r2SCAN on r2SCAN+rVV10 geometries predicts that one Kr atom in amorphous La2Si2O7 (remark: not checked against measurements; a learned potential made the glass; in some cells counted from a lower form of the glass) has a dissolution energy at the most favourable site (referenced to the free gas, negative for binding, 5-cell median) of 0.75 eV.
rev-vdW-DF2 on r2SCAN+rVV10 geometries gives one Ne atom in non-crystalline Al3O3N (remark: not checked against measurements; a learned potential made the glass) a dissolution energy at the most favourable site (referenced to the free gas, negative for binding, 5-cell median) of 0.80 eV.
r2SCAN on r2SCAN+rVV10 geometries gives one Ne atom in non-crystalline ZnSnO3 (remark: not checked against measurements; a learned potential made the glass; in some cells the energy may include a settling of the glass, or a lower site may be missing) a dissolution energy at the most favourable site (referenced to the free gas, negative for binding, 3-cell median) of 0.61 eV.
r2SCAN on r2SCAN+rVV10 geometries gives one N2 molecule in non-crystalline Na2Si2O5 (remark: not checked against measurements; a learned potential made the glass) a dissolution energy at the most favourable site (referenced to the free gas, negative for binding, 5-cell median) of 0.17 eV.
r2SCAN on r2SCAN+rVV10 geometries predicts that one H2 molecule in non-crystalline Y2O3 (remark: not checked against measurements; a learned potential made the glass; for the intact gas, which may also react with the glass; in some cells counted from a lower form of the glass) has a dissolution energy at the most favourable site (referenced to the free gas, negative for binding, 5-cell median) of 0.13 eV.
PBE0-D3(BJ) on r2SCAN+rVV10 geometries predicts that one H2 molecule in non-crystalline As2Se3 (remark: not checked against measurements; a learned potential made the glass) has a dissolution energy at the most favourable site (referenced to the free gas, negative for binding, 5-cell median) of -0.14 eV.
r2SCAN on r2SCAN+rVV10 geometries predicts that one triplet O2 molecule in non-crystalline Ga2O3 (remark: not checked against measurements; a learned potential made the glass; the search can miss sites where the gas takes an electron or reacts) has a dissolution energy at the most favourable site (referenced to the free gas, negative for binding, 5-cell median) of 0.92 eV.
r2SCAN+rVV10 predicts that one Xe atom in amorphous GeSe2 (remark: not checked against measurements; a learned potential made the glass; in some cells counted from a lower form of the glass) has a dissolution energy at the most favourable site (referenced to the free gas, negative for binding, 5-cell median) of -0.17 eV and a zero-point-corrected solution energy at the lowest-energy site (gas-phase reference, negative when bound, median over 5 cells) of -0.16 eV.
r2SCAN+rVV10 gives one Kr atom in amorphous MgSiO3 (remark: not checked against measurements; a learned potential made the glass; in some cells counted from a lower form of the glass) a dissolution energy at the most favourable site (referenced to the free gas, negative for binding, 5-cell median) of 0.64 eV and a zero-point-corrected solution energy at the lowest-energy site (gas-phase reference, negative when bound, median over 5 cells) of 0.66 eV.
r2SCAN on r2SCAN+rVV10 geometries gives one triplet O2 molecule in non-crystalline CaMgSi2O6 (remark: not checked against measurements; a learned potential made the glass; the search can miss sites where the gas takes an electron or reacts) a dissolution energy at the most favourable site (referenced to the free gas, negative for binding, 5-cell median) of 0.52 eV.
r2SCAN on r2SCAN+rVV10 geometries predicts that one Ne atom in non-crystalline Al2SiO5 (remark: not checked against measurements; a learned potential made the glass; in some cells counted from a lower form of the glass) has a dissolution energy at the most favourable site (referenced to the free gas, negative for binding, 5-cell median) of 0.06 eV.
r2SCAN+rVV10 predicts that one N2 molecule in non-crystalline SnO2 (remark: not checked against measurements; a learned potential made the glass; for the intact gas, which may also react with the glass) has a dissolution energy at the most favourable site (referenced to the free gas, negative for binding, 5-cell median) of 1.52 eV and a zero-point-corrected solution energy at the lowest-energy site (gas-phase reference, negative when bound, median over 5 cells) of 1.59 eV.